amorphous SiO₂ surface with 4.1 OH nm⁻², etch step (*O)SiF3 + HF(g) + HF(g) → *OH + HF(g) + SiF4(g) (HF breaking the last Si-O back bond, with a second HF as the proton's relay; once the site has reacted with 2 HF), at a site where one Si atom starts bonded to F at 1.57, F at 1.57, F at 1.57, O at 1.59 Å, 1.45 nm² cell by r2SCAN+rVV10 (remark: this method missed its lab check on barriers; a higher saddle may lie on the way; a lower path may exist; one patch of a glass that a learned potential made; one site of one small amorphous model; the surface is metastable, as it has a lower form) -> activation energy from the adsorbed state 1.27 eV, energy of the transition state relative to the isolated reactants -0.13 eV, Ea,rev (from the adsorbed products) 0.68 eV, maximum energy climb along the path through desorption, from any state to a later one 1.32 eV
otherwise uncovered germanium (001) surface with 2×1 periodicity, reaction GeH2* → Ge* + H2(g) (elimination from an adsorbed fragment; the group's H leaves with one of its own H atoms) bridging the two atoms of one dimer (Ge and Ge), 2.56 nm² cell by RPBE//r2SCAN+rVV10 (remark: not checked against measurements; the surface rearranged as it relaxed) -> forward activation energy 0.95 eV, activation energy of the reverse reaction starting from the adsorbed products 0.74 eV
NH₂/NH-terminated amorphous Si₃N₄ (4.3 NH₂/nm², 4.3 NH/nm²), reaction N-H* + Ru(EtCp)(dmpd) → N-Ru(EtCp)* + Hdmpd (Ru(EtCp)(dmpd) = (2,4-dimethylpentadienyl)(ethylcyclopentadienyl)ruthenium) at a full inhibitor layer of butanal (bound by butanal → C4H8O*; 0.9 per nm²), 1.16 nm² cell by rev-vdW-DF2//r2SCAN+rVV10 (remark: not checked against measurements; crowded by its periodic images; from a constrained structure, not a true saddle; its edge-sharing tetrahedra may be unusually reactive; one patch of a glass that a learned potential made; the slab has a lower form) -> activation barrier from the adsorbed state 1.51 eV
H-passivated Si(100)-2×1 with each dimer atom bonded to one H, reaction hexyne → C6H10* (in which the surface's Si-Si bond parts; hexyne = 3-hexyne), 1.18 nm² cell by ωB97M-V//r2SCAN+rVV10 (remark: r2SCAN+rVV10 missed its lab check on barriers) -> activation barrier from the adsorbed state 2.11 eV, apparent barrier (transition state vs. separated reactants) 1.66 eV
bare Mo(110), etch step CHF3(g) → CHF2 (on 3 Mo) + F (on 3 Mo) (CHF3 breaking its C-F bond), 1.12 nm² cell by RPBE//r2SCAN+rVV10 (remark: not checked against measurements) -> activation energy from the adsorbed state 1.03 eV, energy of the transition state relative to the isolated reactants 1.26 eV, activation energy of the reverse reaction 2.09 eV, overall barrier height, max(Ej − Ei) for state j after state i 1.26 eV
amorphous Al₂O₃ with 7.2 F/nm², ligand transfer F* + HCl → Cl* + HF, which hands Cl to a top Al atom (originally bonded to 2 O and 2 F), 1.11 nm² cell by rev-vdW-DF2//r2SCAN+rVV10 (remark: r2SCAN+rVV10 missed its lab check on barriers; a lower path may exist; one patch of a glass that a learned potential made; the barrier may be largely the molecule's release from another site; the surface is metastable, as it has a lower form) -> activation energy from the adsorbed state 0.71 eV, energy of the transition state relative to the isolated reactants 0.17 eV, Ea,rev (from the adsorbed products) 0.32 eV, maximum energy climb along the path through desorption, from any state to a later one 0.78 eV
2×1-reconstructed Si(001) with a single atomic layer of Ge at the surface, otherwise H-saturated, reaction SiHCl* → Si* + HCl(g) (elimination from an adsorbed fragment; the group's Cl leaves with one of its own H atoms) bridging neighbouring atoms of two dimers in one row (Ge and Ge), 2.36 nm² cell by HSE06-D3(BJ)//r2SCAN+rVV10 (remark: not checked against measurements) -> forward activation energy 2.79 eV, activation energy of the reverse reaction starting from the adsorbed products 0.98 eV
amorphous SiO₂ with one OH group per six Si atoms (Si₃₆O₇₅H₆ model), reaction Si-OH + HCl → Si-Cl + H2O of one molecule with one Si-OH bond, at the bond with the lowest transition state found by PBE0-D3(BJ) on r2SCAN+rVV10 geometries (remark: barely checked against measurements; the glass is a bond-switching model; probably about 0.2 eV too low, to judge by coupled cluster on molecules) -> E_act with respect to the molecule's most favorable state next to the bond 0.93 eV